Task: estimate the PET-OMAD-S+D3(BJ) (machine-learned potential) result for I6InY in C2, No. 5.
Answer: incompressibility 17 GPa

Task: estimate the GGA-PBEsol result for Ir2LaScTi in I-4m2, No. 119.
Answer: incompressibility 130 GPa

Q: What does EAM (force field) give for Ag4Cu10NiPt in Pm, No. 6?
A: The incompressibility is 121 GPa.

Q: What does EAM (force field) give for NiPt2Ta in Pmmn, No. 59?
A: The incompressibility is 204 GPa.

Task: estimate the GGA-PBEsol result for AgCu3O4 in Pmmm, No. 47.
Answer: incompressibility 146 GPa

Task: estimate the GGA-PBEsol result for CaCu2O4 in Pmna.
Answer: incompressibility 85 GPa

Task: estimate the PET-OMat-S (machine-learned potential) result for ordered Ta0.75Nb0.25Ni2Cu in Fmm2, No. 42.
Answer: incompressibility 201 GPa

Q: What does GGA-PBEsol give for AsIn6P5 in C2, No. 5?
A: The incompressibility is 65 GPa.

Q: What does MACE-MPA-0 (machine-learned potential) give for CdK2S4Sn in C2, No. 5?
A: The incompressibility is 22 GPa.

Task: estimate the MACE-MPA-0 (machine-learned potential) result for Ir5Sc6 in Immm, No. 71.
Answer: incompressibility 140 GPa

Q: What does PET-MAD-S 1.6 (machine-learned potential) give for Cd3PbS3Se in Cm, No. 8?
A: The incompressibility is 36 GPa.

As measured, GaS (P63/mmc) has a bulk modulus of 37 GPa.
Task: estimate the rVV10 result for GaS (gallium(II) sulfide) in Cm, No. 8.
Answer: incompressibility 36 GPa

Task: estimate the PET-OMAD-S (machine-learned potential) result for AgAl5GaSr in P4mm, No. 99.
Answer: incompressibility 63 GPa

Task: estimate the MACE-MPA-0+D3(BJ) (machine-learned potential) result for MgO4Sn3 in C2/m, No. 12.
Answer: incompressibility 40 GPa

Q: What does MACE-MPA-0 (machine-learned potential) give for Sr2Zr3O8 in C2/m?
A: The incompressibility is 98 GPa.

Task: estimate the r²SCAN result for BeCd4S4Se in P1, No. 1.
Answer: incompressibility 65 GPa

Q: What does GGA-PBEsol give for Ni2Se3Sn in P-3m1, No. 164?
A: The incompressibility is 69 GPa.

Task: estimate the PET-OMAD-S (machine-learned potential) result for AuGa6Ru5 in Immm, No. 71.
Answer: incompressibility 193 GPa

Q: What does SevenNet-0 (machine-learned potential) give for IrSrZn2 in R-3m, No. 166?
A: The incompressibility is 70 GPa.

Task: estimate the PET-OMat-S (machine-learned potential) result for Ta2Si3C5 in Cm.
Answer: incompressibility 193 GPa

Q: What does EAM (force field) give for CoPt8 in I4/mmm, No. 139?
A: The incompressibility is 288 GPa.

Q: What does PET-OMat-S (machine-learned potential) give for AuCu2In4PdSn8 in C2/m, No. 12?
A: The incompressibility is 48 GPa.

Q: What does PET-OMat-S (machine-learned potential) give for FeGaV2 in Ama2, No. 40?
A: The incompressibility is 169 GPa.

Q: What does MACE-MPA-0 (machine-learned potential) give for BiCs4O12Ta3 in Im-3m, No. 229?
A: The incompressibility is 93 GPa.